La2Ni2GeSi [P-6m2], neutral Si vacancy, 24-atom cell by r2SCAN+rVV10 -> density of states within about 0.4 eV of the Fermi energy 0.871 states/eV per atom
ordered Hf₀.₅Zr₂.₅In₂ [No. 123] by DFT (PBEsol) -> B0 103 GPa
W₈Ru [No. 139] by PET-MAD-S 1.6 (machine-learned potential) -> average volume per atom 15.7 A^3/atom
ZrTi₃Ta₆Si₈ [No. 1] by DFT (r2SCAN) -> mass per unit volume 9.008 g/cm3, mean distance to the closest neighbouring atom 2.526 angstrom, lattice parameter along the a axis 6.584 angstrom, lattice constant b 6.765 angstrom, lattice constant c 6.776 angstrom, average distance d_avg from Ti to the 12 nearest atoms 2.962 angstrom
Cs2V5O13 [I4mm], neutral O vacancy (site 4 of 4), 40-atom cell by HISS -> calculated occupied-unoccupied gap 2.941 eV, net spin magnetic moment per cell 2 Bohr magnetons, largest on-site spin moment 0.757 Bohr magnetons
B2 PdCu [Pm-3m], Mg substituting for Pd, 1 in 16 by HISS -> density of states within about 0.4 eV of the Fermi energy 0.184 states/eV per atom
Pb₄SnTe₅ [No. 71], neutral interstitial copper atom (Cuᵢ), 30-atom cell, from the pure elements by DFT (PBEsol) -> defect formation enthalpy ΔHf 1.10 eV
Na₂Cu₂ZrS₄(001) surface [No. 12], 13.0 Å film by DFT (r2SCAN) -> calculated lowest direct bandgap 0.193 eV
thortveitite (Sc₂Si₂O₇), arsenic atom occupying a silicon lattice site (AsSi), 1 in 8 by hybrid DFT (HSE06) -> substitution energy E_sub 7.32 eV
Ti₅Al₂C₂N [No. 166], neutral missing aluminum atom (VAl), 40-atom cell by DFT (r2SCAN) -> density of states within about 0.4 eV of the Fermi energy 0.447 states/eV per atom
vacancy-ordered double perovskite Cs2SnBr6 [Fm-3m], (111) surface, 6.2 Å film by r2SCAN+D3(BJ) -> EA 4.33 eV
FeZrAs₂ [No. 129], neutral antisite arsenic on the iron sublattice (AsFe), 32-atom cell by DFT (r2SCAN) -> average outward relaxation of the first-neighbor shell around the defect 0.293 angstrom, largest displacement of a host atom 0.302 angstrom
Ba₂CuZnO₄ [No. 123], aluminum atom occupying a copper lattice site (AlCu), 1 in 4 by DFT (r2SCAN) -> density of states within about 0.4 eV of the Fermi energy 0.139 states/eV per atom
ReCr₂O₆(100) surface [No. 136], 9.0 Å film by hybrid DFT (HSE06) -> total magnetic moment per atom 0.67 μB per atom
In5Sn3 [P4/mmm], neutral In vacancy (site 3 of 3), 32-atom cell by DFT (PBEsol) (remark: doubtful) -> density of states within about 0.4 eV of the Fermi energy 0.473 states/eV per atom
Mg₂CdZnTe₄(112̄0) surface [No. 160], 11.2 Å film by DFT (PBEsol) -> VBM depth below vacuum 5.49 eV
BaTa₆O₁₆ [No. 38], phosphorus atom occupying an oxygen lattice site (PO) (site 10 of 10), 6.25% P by DFT (r2SCAN) -> net spin magnetic moment per cell 1 Bohr magnetons, largest on-site spin moment 0.541 Bohr magnetons
Nb₅Mo₅Si₆ [No. 1], neutral missing silicon atom (VSi) (site 4 of 5), 32-atom cell, from the pure elements by DFT (r2SCAN) -> defect formation enthalpy ΔHf 3.69 eV
Mg₃WO₆ [No. 14], tantalum atom occupying a tungsten lattice site (TaW), 1 in 4 by hybrid DFT (HSE06) -> calculated largest gap near EF 3.967 eV, calculated occupied-unoccupied gap 0.239 eV, net spin magnetic moment per cell 1 Bohr magnetons, largest on-site spin moment 0.261 Bohr magnetons
YNiF₅ [No. 15] by DFT (PBEsol) (remark: not the ground state) -> Debye characteristic temperature from elastic data 418.9 K
Ti₆CO₂ [No. 162], neutral carbon self-interstitial (Cᵢ), 27-atom cell by DFT (PBEsol) -> density of states within about 0.4 eV of the Fermi energy 0.734 states/eV per atom
Fe₄CoPd₂Ni [No. 123] by MACE-MPA-0 (machine-learned potential) -> average volume per atom 12.8 A^3/atom
Hf2Ni4ZnIn [P-3m1] by hybrid DFT (HSE06) -> calculated VBM–CBM gap 0.00 eV
AgAlS2 [P3m1], Nb substituting for Ag, 1 in 9 by hybrid DFT (HSE06) (remark: doubtful: it includes the strain energy of another functional's geometry) -> substitution energy E_sub 1.81 eV